First-principles data

[HSE06] scandium zirconium nitride (Sc3Zr2N4) (R-3m), (10-11) surface, thickness t = 11.0 Å (remark: doubtful: it includes the strain energy of another functional's geometry): E_surf = 2.65 J m-2
[HSE06] titanium germanide (Ti5Ge) (Cmmm), (100) surface, thickness t = 7.8 Å (remark: doubtful: it includes the strain energy of another functional's geometry): E_surf = 1.83 J m-2
[HSE06] Pt-Pd compound Pt2Pd3 (I4/mmm), point defect Li_{Pd} (next to 8 Pd and 4 Pt), substitution level 1/15: density of states within about 0.4 eV of the Fermi energy = 1.034 states/eV per atom
[rMS-RPBEl] Ru-Pt-Ga compound Ru2PtGa3, (010) thin film, approx. thickness: 13 Å, orientation: {110} (parent cubic basis), substitution: Cu for outermost Ru (remark: doubtful): density of states within about 0.2 eV of the Fermi energy = 0.441 states/eV per atom